Simulation summary

According to r2SCAN+rVV10, adsorption system of SiH$_2$ on hydroxylated Al$_2$O$_3$(0001) (α phase), 15.3 bridging OH nm^-2 (coverage 0.73 × 10¹⁴ cm⁻², molecular state) has a Bader charge on the adsorbate (net, positive for electron loss) of 0.08 e and an E$_{vac}$(after adsorption) − E$_{vac}$(before adsorption) of 0.74 eV. According to rev-vdW-DF2, SiFCH$_3$* on Mo(110) has a Bader charge on the adsorbate (net) of -0.36 e, a change in work function due to adsorption of one adsorbate per 1.12 nm² of 0.05 eV and a highest harmonic vibrational frequency of the adsorbate of 3017 cm^-1. According to r2SCAN+rVV10, SnMe(NMe2)3 adsorbed on bare Cu(111) (coverage 0.67 × 10¹⁴ cm⁻², molecular state) (remark: at best metastable, as a reacted form is lower in r2SCAN+rVV10) has a Bader charge on the adsorbate (net, positive for electron loss) of -0.34 e and a Δφ upon adsorption of -1.03 eV. At the r2SCAN+rVV10 level, OH/α-MoO$_3$(010) (clean surface) (coverage 0.77 × 10¹⁴ cm⁻², molecular state) shows a Bader charge on the adsorbate (net, positive for electron loss) of -0.01 e, an E$_{vac}$(after adsorption) − E$_{vac}$(before adsorption) of -0.19 eV and a size of the Hirshfeld-partitioned spin moment on the adsorbed species of 0.95 μB.